Formula; Space group; Case; Functional; Remark; ΔE (vs. P3121 phase) [meV atom⁻¹]
anatase-type ZrO2; I41/amd; -; DFT-PBEsol; -; -328.3
hexagonal germanium disulfide; No. 194; -; r²SCAN-L; doubtful: it includes the strain energy of another functional's geometry; 412.0
boron trioxide-I; -; initial structure: P31; BLYP; doubtful: it includes the strain energy of another functional's geometry; -0.05